DFT results

In the lab, AlPO4 (phase not stated) shows a formation enthalpy of -1733.8 kJ/mol (single crystal, 298 K). DFT (LDA) predicts that aluminum orthophosphate (AlPO₄) [I4̄] has an energy of formation of -2.88 eV per atom.